## orthorhombic Sn4Mn4Pr3 (space group Immm, #71)
DFT-r2SCAN results
resistivity times mean free path along worst axis: 43.3 ×10⁻¹⁶ Ω m²

## Sr3IrIn (space group Pmmn)
DFT-r2SCAN results
resistivity times mean free path along worst axis: 54.4 ×10⁻¹⁶ Ω m²